First-principles data

r2SCAN predicts that an In atom (with a share of the trapped electrons; neighbours O at 2.09, 2.20, 2.37 and 2.59 Å; nearest metal Ga at 2.75 Å; 2.71 Å from the defect) at interstitial H (charge -1; as a hydroxyl; nearest metals Zn at 2.2 Å, In at 2.6 Å, Ga at 2.6 Å, In at 2.7 Å and In at 2.8 Å) in amorphous InGaZnO4 (cooled at 3 K/ps) (remark: a learned potential made the glass; metals trap two of the electrons, and in HSE06 such forms are almost never as stable as charge +1; includes a lasting rearrangement of the glass) has an excess s-electron population in the atomic sphere over that of the same atom in the absence of the defect of 0.24.